Calculated properties

[PBEsol] Mo4 Pt4 Ru4 Ta1 W3 (space group Immm, #71), (001) plane strained biaxially by -1.5% (remark: doubtful): strain-induced change in total energy = 11.11 meV/atom
[vdW-DF2] Mg2 N4 Si1 Sn1 (space group I-4, #82), (001)-plane biaxial strain: -4.5%, cell clamped out of plane: strain-induced change in total energy = 53.66 meV/atom, average in-plane stress (tensile positive) = -16.12 GPa
[PET-MAD-S 1.6 (machine-learned potential)] ZrPdSi (zirconium palladium silicide) (space group Pnma, #62), (001) plane strained biaxially by +1.5%: strain-induced change in total energy = 6.301 meV/atom, average in-plane stress (tensile positive) = 4.015 GPa
[PBEsol] scheelite-type YVO4, under uniaxial strain of -4.5% in the [001] direction, other dimensions fixed: strain-induced change in total energy = 18.60 meV/atom, σ (uniaxial, tension positive) = -11.62 GPa
[r²SCAN] Hg3 Se2 Te1 (space group Cmc21, #36), under uniaxial strain of -3% in the [001] direction, other dimensions fixed: strain-induced change in total energy = 7.143 meV/atom, σ (uniaxial, tension positive) = -2.405 GPa
[PBEsol+D3(BJ)] SnS2, sheet, +1% biaxial strain in its plane: strain-induced change in total energy = 2.084 meV/atom, average in-plane stress (tensile positive) = 0.912 N/m
[PET-OMat-S (machine-learned potential)] AgPtAu6 intermetallic (space group I4/mmm, #139), (110)-plane biaxial strain: +2.25%, cell clamped out of plane: strain-induced change in total energy = 14.66 meV/atom, average in-plane stress (tensile positive) = 5.561 GPa
[r²SCAN] Cd3 Mg1 S3 Se1 (space group Pmmm, #47), (100) plane strained biaxially by -0.75%: strain-induced change in total energy = 1.208 meV/atom, average in-plane stress (tensile positive) = -1.086 GPa
[r²SCAN] Cu3Sn (space group P63/mmc), +1.5% shear strain between [0001] and [11-20]: strain-induced change in total energy = 0.723 meV/atom, shear stress σs = 1.046 GPa
[rSCAN] As1 Au2 P1 Sr2 (space group P-6m2, #187), uniaxially strained by +2.4% along [11-20]: strain-induced change in total energy = 5.133 meV/atom, σ (uniaxial, tension positive) = 2.888 GPa
[PBEsol] Ag2CuInS4 (silver copper indium sulfide) (space group I-42m, #121), (001)-plane biaxial strain: +1.6%, cell clamped out of plane: strain-induced change in total energy = 4.577 meV/atom, average in-plane stress (tensile positive) = 2.162 GPa
[PBEsol] C1 Si5 (space group R32, #155), (0001) plane strained biaxially by -0.5%: strain-induced change in total energy = 0.726 meV/atom, average in-plane stress (tensile positive) = -1.432 GPa